Q: What does PBE give for the (100) surface plane of In2GaAs3 (Imm2, No. 44) (slab thickness = 6.3 Å)?
A: The electron affinity is 4.53 eV.

Task: estimate the PET-MAD-S 1.6 (machine-learned potential) result for Nb2W2Mo (C2/m, No. 12).
Answer: volume 16.7 Å^3/atom

Q: What does r²SCAN+rVV10 give for the (100) surface of TaVN2 (Imm2) (4.3 Å film)?
A: The workfunction is 4.14 eV.

Task: estimate the PBEsol result for Li2AlGaC2 (P-4m2, No. 115) (remark: doubtful).
Answer: mean electronic dielectric constant ε∞ 8.040 and directionally averaged long-wavelength refractive index 2.835

Task: estimate the PBEsol result for B incorporated on the C sublattice (B_C) (site 2 of 3) in Ti8C5 (R-3m, No. 166) (1/10 substitution).
Answer: average DOS within approximately ±0.4 eV of the Fermi level 0.531 states/eV per atom

Task: estimate the r2SCAN result for the (110) surface plane of TiWGe2Si2 (F222, No. 22) (slab thickness = 8.2 Å) (remark: doubtful: it includes the strain energy of another functional's geometry).
Answer: specific surface energy 1.94 J/m2

Task: estimate the PBE0@PBE result for the (010) surface plane of HZO (P21/m, No. 11) (slab thickness = 3.6 Å).
Answer: calculated direct gap Eg,dir 6.211 eV

Task: estimate the PET-OMat-S (machine-learned potential) result for Ag substituting for Pt in PtAl2 (I4/mmm) (under +1% of biaxial strain in the (001) plane, 1 in 8).
Answer: substitution energy 2.48 eV

Q: What does LDA give for a 2D form of CdZnCl4 (C2/m, No. 12) (1-layer)?
A: The calculated direct gap Eg,dir is 3.989 eV.

Task: estimate the WC result for the (010) surface plane of nickel trialuminide (C2/m, No. 12) (slab thickness = 4.2 Å).
Answer: workfunction 4.22 eV

Task: estimate the PBEsol result for RuCoAl (Cmcm, No. 63).
Answer: volume 12.6 Å^3/atom

Task: estimate the r2SCAN result for Ru2Al3 (I4/mmm, No. 139).
Answer: average DOS within approximately ±0.4 eV of the Fermi level 0.277 states/eV per atom

Task: estimate the LDA result for the (11-20) surface plane of kotulskite (palladium monotelluride) (P63/mmc, No. 194) (slab thickness = 4.2 Å).
Answer: average DOS within approximately ±0.2 eV of the Fermi level 1.157 states/eV per atom

Task: estimate the PBEsol result for the (11-20) surface plane of Co6Cu (R-3m, No. 166) (slab thickness = 6.1 Å).
Answer: nearest-neighbor distance averaged over all atoms 2.357 Å, z_max − z_min of the slab's atomic positions 4.909 Å and minimum nearest-neighbour distance 2.326 Å

Q: What does PBE+D3(BJ) give for BiSb3Se2Te4 (Cm, No. 8)?
A: The length of lattice vector a is 7.300 Å, the b-axis lattice constant is 4.215 Å and the lattice parameter c is 19.76 Å.

Q: What does revTPSS give for Br incorporated on the Se sublattice (Br_Se) (site 1 of 3) in NbMoSSe3 (P3m1, No. 156) (1/12 substitution)?
A: The average DOS within approximately ±0.4 eV of the Fermi level is 0.384 states/eV per atom.

Task: estimate the PBEsol result for the (010) surface plane of InAl3As4 (Cm, No. 8) (slab thickness = 4.1 Å).
Answer: IP 5.66 eV

Q: What does HSE06@PBE give for W2MoS6 (Cm, No. 8)?
A: The calculated direct gap Eg,dir is 2.168 eV.

Q: What does LDA give for NbW3S4Se4 (Pm, No. 6)?
A: The average DOS within approximately ±0.4 eV of the Fermi level is 0.244 states/eV per atom.

Q: What does PBE give for body-centered tetragonal zinc oxide (remark: doubtful)?
A: The mean electronic dielectric constant ε∞ is 5.210.
As measured, ZnO (P63mc) has an electronic permittivity of 3.7.

Task: estimate the r2SCAN result for the (100) surface of SnPtTe4 (C2/m) (21.9 Å film).
Answer: workfunction 4.62 eV

Q: What does r2SCAN give for Ga substituting for Si (site 2 of 2) in 4H-SiC (P63mc) (1 in 16)?
A: The substitution energy is 2.62 eV.

Q: What does PBEsol give for InAlNSb (P3m1, No. 156) (remark: without LO-TO splitting)?
A: The highest optical phonon frequency at Γ is 658 1/cm.

Task: estimate the PBE result for a neutral O vacancy (V_O) (site 3 of 5) in MgZn4O5 (Cm, No. 8) (30 atoms per supercell, pure elements as reference) (remark: doubtful: it includes the strain energy of another functional's geometry).
Answer: E_form 3.65 eV